Computed values

We ran MN12-SX on chalcopyrite AgGaS2 and found that its mean electron effective mass is 0.20 m_e.
When SrLuF5 [Immm] (cell parameters taken from SrScF5) is calculated with PBEsol, the mean electron effective mass is 0.60 m_e.